Calculated properties

Task: estimate the DFT-r2SCAN result for AlIrF6 (R-3).
Answer: theoretical band gap 2.78 eV

Q: What does DFT-r2SCAN give for Li3NaCs2F6 (C2)?
A: The electron effective mass is 0.54 m_e.